DFT results

zinc substituting for hafnium near the interface of amorphous HfO2 on amorphous InGa3Zn2O8, 5.6 Å from interface 2 in a-HfO2, coordinated by 7 O by TASK (remark: one site in one model; a metastable level in HSE06; the glass itself may hold the carrier; involves a charge at which the stack's own anions bond to each other; not converged with the cell's size; the same calculation in HSE06 missed its lab check) -> (+2/+1) charge transition level above the a-InGa3Zn2O8 VBM 0.09 eV